When a 2D form of TiGeTe₆ (C2/m) (1 monolayer) is calculated with rVV10, the ionization energy is 4.9 eV.
When the P_Se defect (site 2 of 2) in ordered CuAlSe₁.₅Te₀.₅ (C2) (on 1 of 12 sublattice sites) is calculated with r2SCAN+SOC (remark: doubtful: it includes the strain energy of another functional's geometry), the substitution energy is 1.2 eV.
When a 2D form of ordered AgBr₀.₅I₀.₅ (P6₃mc) (number of layers: 3) is calculated with r2SCAN+D3(BJ) (remark: doubtful), the ionization energy is 6.3 eV.
We ran PBEsol on a (11-20) film of Sc4Pt2CuZn (about 9 Å thick ({110} on the underlying cubic axes), with Fe for the outermost Cu) and found that its density of states within about 0.2 eV of the Fermi level is 0.821 states/eV per atom.
We ran PBEsol+D3(BJ) on a sheet of Bi2Se2Te (R3m) (1 layer) (remark: doubtful) and found that its electron affinity is 4.6 eV.
We ran r2SCAN on the V_Hf⁰ defect (site 1 of 3) in Hf₂S₃ (R3̄) (supercell of 30 atoms, under sulfur-rich conditions) and found that its formation energy is -3.4 eV.
When Ga₈NAs₇ (R3) is calculated with LDA, the calculated band gap is 0.0 eV.
We ran MACE-MPA-0 (machine-learned potential) on NaSi₃Ge₃ (Cmc2₁) (remark: doubtful: it relaxed to a cell whose proportions differ from the given one's by over 8%) and found that its volume is 21 Å³ per atom.